Simulation summary

crystal  space group  theory  energy of formation [eV/atom]
La3GdPt4Bi4  P-43m  PBE  -1.0